DFT results

crystal  functional  distance to the nearest W atom (at the easiest hop's saddle) [Å]  height above the clean surface's outermost atom (at the easiest hop's saddle) [Å]  Bader charge (at the easiest hop's saddle) [e]  magnitude of its Hirshfeld spin moment (at the easiest hop's saddle) [μB]
a single Cu adatom on W(211)  DFT (PBEsol)  2.50  1.28  -0.20  0.00